DFT results

Q: What does r2SCAN on r2SCAN+rVV10 geometries give for an I atom (bonded to Si; accepting 2 H bonds from O; one of 2 alike) of intact adsorbed SiH2I2 on hydroxylated α-Al$_2$O$_3$(0001) (15.3 bridging OH/nm²) (at a coverage of 0.73/nm²)?
A: The Bader charge of I (ground state) is -0.59 e, the Bader charge of I (with the core hole, counting its charge) is 0.10 e, the adsorbate's gain of Bader electrons with the core hole (which overstates the charge transfer) is 0.14 and the range of the initial-state I 3d5/2 shifts over the like atoms (highest less lowest) is 0.33 eV.

Q: What does r2SCAN give for diffusion of interstitial iodine in Rh (Fm$\bar{3}$m, No. 225) (path through substitutional I formed by Rh kick-out, highest saddle of the 3D percolating pathway, 12 Rh adjacent to I, host Rh in off-lattice positions)?
A: The Bader charge of I is 0.28 e and the Bader volume of I is 16.7 Å³.

Task: estimate the r2SCAN on r2SCAN+rVV10 geometries result for an I atom (in ISi; bonded to Si) of reacted SiI4 (split into ISi (on Ru) and 3 × I (on Ru)) on bare (110) face of RuAl (at a coverage of 1.00/nm²) (remark: other products may be lower).
Answer: Bader charge of I (ground state) -0.52 e

Q: What does r2SCAN on r2SCAN+rVV10 geometries give for an I atom (bonded to 3 Ru of the surface; one of 4 alike) of reacted SiI4 (split into Si (on Ru) and 4 × I (on Ru)) on adsorbate-free Ru(0001) (at a coverage of 0.99/nm²) (remark: other products may be lower)?
A: The Bader charge of I (ground state) is -0.19 e, the Bader charge of I (with the core hole, counting its charge) is 0.06 e, the adsorbate's gain of Bader electrons with the core hole (which overstates the charge transfer) is 0.82 and the range of the initial-state I 3d5/2 shifts over the like atoms (highest less lowest) is 0.19 eV.

Task: estimate the r2SCAN on r2SCAN+rVV10 geometries result for an I atom (in H2ISi; bonded to Si; accepting an H bond from O) of the adsorbed product of the step O-H* + SiH2I2 → O-SiH2I* + HI on a-SiO$_2$ functionalized with OH at 4.1 groups/nm² (at a coverage of 0.69/nm²) (remark: one small patch, and a learned potential made the glass; the surface is metastable, as it has a lower form; the product may have lower forms).
Answer: Bader charge of I (ground state) -0.57 e, Bader charge of I (with the core hole, counting its charge) 0.14 e and adsorbate's gain of Bader electrons with the core hole (which overstates the charge transfer) 0.13

Task: estimate the r2SCAN result for I on Te's site at the coherent twin boundary on (111) in CdTe (F-43m) (a rotation twin, charge +1).
Answer: Bader charge of I (on the site nearest the fault plane) -0.50 e, distance from I to its nearest atom (on the site nearest the fault plane) 3.095 Å, Bader charge of I (far from the fault) -0.50 e and distance from I to its nearest atom (far from the fault) 3.1 Å

Q: What does r2SCAN on r2SCAN+rVV10 geometries give for an I atom (bonded to 3 Ir of the surface) of reacted HI (split into I (on Ir) and H (on Ir)) on adsorbate-free Ir(111) (at a coverage of 0.98/nm²) (remark: other products may be lower)?
A: The Bader charge of I (ground state) is 0.07 e, the Bader charge of I (with the core hole, counting its charge) is 0.19 e and the adsorbate's gain of Bader electrons with the core hole (which overstates the charge transfer) is 0.88.

Task: estimate the r2SCAN on r2SCAN+rVV10 geometries result for an I atom (bonded to Hf, and to Si of the surface; one of 2 alike) of intact adsorbed HfI4 on p(2×2) asymmetric-dimer reconstruction of clean Si(100) (at a coverage of 0.85/nm²).
Answer: Bader charge of I (ground state) -0.48 e, Bader charge of I (with the core hole, counting its charge) 0.05 e and adsorbate's gain of Bader electrons with the core hole (which overstates the charge transfer) 0.34

Q: What does r2SCAN give for I_O at the (10$\bar{1}$0) IDB* inversion domain boundary in ZnO (zinc oxide) (P6$_3$mc, No. 186) (in the q = +1 charge state)?
A: The Bader charge of I (on the site nearest the fault plane) is -0.42 e, the distance from I to its nearest atom (on the site nearest the fault plane) is 2.544 Å, the Bader charge of I (far from the fault) is -0.40 e and the distance from I to its nearest atom (far from the fault) is 2.564 Å.